DFT results

BaIn (Cmcm, orthorhombic) by DFT-r2SCAN → compression modulus 24 GPa
TaRu3 (Pm-3m) by DFT-r2SCAN → compression modulus 300 GPa
Ti6Si2B (P-62m) by DFT-PBEsol → compression modulus 160 GPa
SrIr$_{2}$Ge$_{2}$ (I4/mmm, tetragonal) by DFT-r2SCAN → compression modulus 105 GPa
Ni$_{2}$MnTe$_{3}$ (P6$_{3}$/mmc, hexagonal) by DFT-r2SCAN → compression modulus 62 GPa
IrV3O9 (C2/c) by r2SCAN+U → compression modulus 47 GPa
dolomite-type SrSn(BO$_{3}$)$_{2}$ by r2SCAN+rVV10 → compression modulus 122 GPa
ZnIn$_{2}$GeN$_{4}$ (I$\bar{4}$2m, tetragonal) by DFT-r2SCAN → compression modulus 158 GPa
Ni$_{2}$Mo$_{3}$Se$_{4}$ (P$\bar{1}$, triclinic) by DFT-r2SCAN → compression modulus 53 GPa
LaYO$_{2}$(O$_{2}$) (Cm, monoclinic) by r2SCAN+rVV10 → compression modulus 145 GPa
BiNi$_{2}$SbO$_{6}$ (P$\bar{1}$, triclinic) by r2SCAN+U+rVV10 → compression modulus 144 GPa
CrZn16Sn15Sb16As16 (P1) by r2SCAN+rVV10 → compression modulus 57 GPa
GdCoGa$_{2}$ (Cmcm, orthorhombic) by DFT-r2SCAN → compression modulus 91 GPa
ScTi$_{7}$Nb$_{8}$C$_{16}$ (P$\bar{1}$, triclinic) by DFT-r2SCAN → compression modulus 280 GPa
MnNiP$_{2}$ (Pmc2$_{1}$, orthorhombic) by DFT-r2SCAN → compression modulus 92 GPa
Zr$_{7}$N$_{8}$ (P$\bar{1}$, triclinic) by DFT-PBEsol → compression modulus 239 GPa